Computed values

According to RPBE, B20 cobalt monosilicide (space group No. 198) (slab: large) (remark: −0.47 eV on another face) has a RPBE-calculated oxygen adsorption energy ΔE_O* of -0.04 eV.
According to RPBE, the (0001) hexagonal WRh3 surface (space group No. 194) has a RPBE-calculated oxygen adsorption energy ΔE_O* of -0.80 eV.
At the RPBE level, the (001) surface of BaAl2Ge2 (space group I4/mmm) shows a RPBE-calculated oxygen adsorption energy ΔE_O* of -0.033 eV.
According to RPBE, the (110) surface of Heusler Co2FeGe (space group Fm-3m) has a RPBE-calculated oxygen adsorption energy ΔE_O* of 0.03 eV, a RPBE-calculated carbon adsorption energy ΔE_C* of 1.77 eV and a RPBE adsorption energy difference E_ads(C) − E_ads(O) of 1.73 eV.
According to RPBE, the (110) full-Heusler Co2FeAl surface has a RPBE-calculated oxygen adsorption energy ΔE_O* of -0.45 eV, a RPBE-calculated carbon adsorption energy ΔE_C* of 1.48 eV and a RPBE adsorption energy difference E_ads(C) − E_ads(O) of 1.929 eV.
At the RPBE level, the (110) cubic Cu2ZrSn surface (space group No. 225) shows a RPBE-calculated oxygen adsorption energy ΔE_O* of -1.49 eV, an adsorption energy of CO calculated with the RPBE functional of -1.56 eV and a RPBE ΔΔE_ads (O − CO) of 0.07 eV.
According to RPBE, the (100) surface of Sc3GaN (space group Pm-3m) has a RPBE-calculated oxygen adsorption energy ΔE_O* of -3.44 eV.
According to RPBE, the (110) B2 MnNi surface has a RPBE-calculated oxygen adsorption energy ΔE_O* of -0.461 eV.
At the RPBE level, the (011) orthorhombic ZrCuZn5 surface (space group No. 62) shows a RPBE-calculated oxygen adsorption energy ΔE_O* of -1.41 eV, an adsorption energy of CO calculated with the RPBE functional of -1.11 eV and a RPBE ΔΔE_ads (O − CO) of -0.30 eV.
At the RPBE level, the (110) orthorhombic Y2FeC4 surface (space group No. 72) (slab: large) shows a RPBE-calculated oxygen adsorption energy ΔE_O* of -2.215 eV.
According to RPBE, the (10-11) rhombohedral Pd3S8 surface (space group No. 148) has a RPBE-calculated oxygen adsorption energy ΔE_O* of 1.38 eV.
According to RPBE, tetragonal tantalum arsenide (space group No. 109) (slab: large) has a RPBE-calculated oxygen adsorption energy ΔE_O* of -0.78 eV.
At the RPBE level, Hf2Ge (space group I4/mcm) shows a RPBE-calculated oxygen adsorption energy ΔE_O* of -2.848 eV.
According to RPBE, the (221) surface of Fe5Ni3 (space group Cmmm) has a RPBE-calculated oxygen adsorption energy ΔE_O* of -0.64 eV.
According to RPBE, the (001) orthorhombic Mn3Co3Ga2 surface (space group No. 47) has a RPBE-calculated oxygen adsorption energy ΔE_O* of -0.861 eV.
According to RPBE, the (101) orthorhombic PdSnSe2 surface (space group No. 31) has a RPBE-calculated oxygen adsorption energy ΔE_O* of 1.48 eV, an adsorption energy of CO calculated with the RPBE functional of -0.26 eV and a RPBE ΔΔE_ads (O − CO) of 1.738 eV.